Formula	Case	Theory	Remark	Result
the aqueous conversion of [VOCl2(OH)(H2O)]⁻ (distorted trigonal bipyramidal, doublet) to [VOCl2(OH)(H2O)2]⁻ (octahedral, doublet)	balanced by liquid water	r2SCAN-D4/SMD//B3LYP-D4 with no outer waters	not checked against measurements	standard Gibbs energy change at 25 °C 13.6 kJ/mol
second transition state in the aqueous cleavage of the Si-Si bond of Si(SiH3)(OH)2-SiH3 (a cluster model of silicon) by two HF	3 further explicit waters, etchant at 1 mol/L, its parts already together, associative path; at this point: Si-Si breaks and 3 H transfers	ωB97M-V/SMD//B3LYP-D4	-	Si-Si Wiberg bond order (bond to the leaving group) 0.07; intrinsic atomic orbital charge on the central Si 1.56 e; intrinsic atomic orbital charge on the leaving Si -0.28 e
the reaction RuF4* → RuF3* + F* on Al-terminated RuAl(100) precovered with 4.7 I per nm²	1.07 nm² cell	optB88-vdW//rev-vdW-DF2	the same calculation in rev-vdW-DF2 missed its lab check on clean surfaces' barriers; the layer rearranges into a higher form than its reference, and a lower one may exist	activation barrier from the adsorbed reactant 0.78 eV; reverse activation barrier from the separately adsorbed products 1.66 eV; energy of the transition state less that on the clean surface, both relative to the gas 1.60 eV
[In(C8H5O4)(OH)(H2O)4]+ in aqueous media	octahedral, singlet, ligand bound by 1 carboxyl O, protonated at carboxyl O; ligand, in any protonation state: phthalate	B3LYP-D4/C-PCM with 12 explicit outer waters	-	mean bond length from In to the ligand's carboxyl O 2.169 Å; mean bond length from In to hydroxide 2.103 Å; mean bond length from In to water 2.224 Å; number of hydrogen bonds donated to the outer waters 7; number of hydrogen bonds accepted from the outer waters 5
β-Si3N4(0001) (6.0 NH2/nm², 6.0 NH/nm²)	Cl atom (bonded to Zr) of intact adsorbed ZrCl4, adsorbed at a surface density of 0.67 × 10¹⁴ per cm²	r2SCAN ΔSCF on r2SCAN+rVV10 geometries	not checked against measurements	initial-state part of the Cl 2p3/2 shift (relative to Cl bonded to Zr in gaseous ZrCl4) -2.14 eV
OH-terminated amorphous InGaZnO4 (6.9 OH nm⁻²)	surface Ga atom (bonded to 3 O, and to C of the adsorbate; 1.1 Å below the adsorbate-free surface's top heavy atom) beside intact adsorbed C2H4, adsorbed at a surface density of 0.86 × 10¹⁴ per cm²	r2SCAN ΔSCF on r2SCAN+rVV10 geometries	its lab check passed, but had no case like this; one small patch, and a learned potential made the glass; the surface is metastable, as it has a lower form; a bond of the surface opens	core-level Ga 2p3/2 binding-energy shift (relative to the substrate's own line) 0.05 eV; initial-state part of the Ga 2p3/2 shift (relative to the substrate's own line) -0.10 eV; final-state (screening) part of the Ga 2p3/2 shift (relative to the substrate's own line) 0.15 eV
bare Co(0001)	Si atom (in C3H9Si; bonded to 3 C, and to 3 Co of the surface) of reacted SiHMe3 (split into C3H9Si (on Co) and H (on Co)), coverage 1.19 per nm²	r2SCAN ΔSCF on r2SCAN+rVV10 geometries	not checked against measurements; other products may be lower	core-level Si 2p3/2 binding-energy shift (relative to Si bonded to H and 3 C in gaseous SiHMe3, after adding the adsorbate-free surface's work function) -1.58 eV; initial-state part of the Si 2p3/2 shift (relative to Si bonded to H and 3 C in gaseous SiHMe3, after adding the adsorbate-free surface's work function) 1.31 eV; final-state (screening) part of the Si 2p3/2 shift (relative to Si bonded to H and 3 C in gaseous SiHMe3, after adding the adsorbate-free surface's work function) -2.89 eV
wurtzite-type GaN	(0001) film, +3% epitaxial strain	r2SCAN+rVV10	not checked against measurements	longitudinal sound speed along c at open circuit 7.78 km/s
In-doped polar orthorhombic HfO2 (Pca2₁) with In on 6.25% of cation sites and charge-compensating vacancies on 1.56% of O sites	0 GPa, one Hf30In2O63 quasirandom supercell, spatially uniform +P to −P switching, tetragonal pathway	PBEsol	not checked against measurements	switching barrier 61.5 meV per formula unit; energy of the reversed state relative to the start, with the dopants left in place -0.8 meV per formula unit; spontaneous polarization (half the charge switched along c) 50.5 μC/cm²
2D NbOBr2 (monolayer, NbOI2 prototype)	unpolarized state clamped to the polar lattice, +2% equibiaxial strain	r2SCAN+rVV10	not checked against measurements	energy relative to the polar form 142.89 meV per 8-atom cell
a-InGaZnO (In:Ga:Zn = 5:1:3)	O atom (bonded to 3 In and 1 Zn; 3.38 Å from the defect) at interstitial H (charge +1; as a hydroxyl; nearest metals Zn at 2.2 Å, Ga at 2.5 Å, In at 2.7 Å, In at 2.7 Å and In at 2.7 Å)	r2SCAN	such values missed their lab check; a learned potential made the glass; the structure isn't a minimum in HSE06	quadrupole coupling C_Q of ¹⁷O 2.14 MHz; field-gradient asymmetry η 0.53
antipolar orthorhombic (Pbca) ZrO2 with Al on 6.25% of the cation sites and Ta on 6.25% of the cation sites	stress-free, one quasi-random Zr28Al2Ta2O64 cell	r2SCAN+rVV10	-	effective coordination number of O 3.4; mean bond length of O 2.124 Å